First-principles data

At the r2SCAN meta-GGA level, an In atom (bonded to 6 O; 3.62 Å from the defect) at two interstitial H from a split H2 (charge 0; as one H on metal and a hydroxyl; the metals nearest to either H are In at 1.9 Å, In at 2.1 Å, In at 2.6 Å, In at 2.6 Å and In at 3.1 Å) in amorphous In₂O₃ (remark: such values missed their lab check, which had only other elements; a learned potential made the glass; includes a lasting rearrangement of the glass) shows a ¹¹⁵In nuclear quadrupole coupling constant (C_Q) of -111 MHz and a quadrupolar asymmetry parameter η_Q of 0.84.